Calculated properties

We ran PET-OMat-S (machine-learned potential) on monoclinic CdSn2Te2Se (space group C2, #5) and found that its softest optical mode frequency at q = 0 (negative if unstable) is -46.23 1/cm.